## WAlO4 (Cmmm)
PBEsol results
remark: without LO-TO splitting
highest Γ-point phonon frequency: 868 1/cm